Computed values

* WSSe (space group Pnnm): HSE06+D3 onset of strong absorption (10 per μm) 2.464 eV, reflectance at 589 nm 33.03 %, refractive index at 589 nm 3.703, extinction coefficient at 589 nm 0.001, refractive index at 193 nm 2.657, extinction coefficient at 193 nm 1.948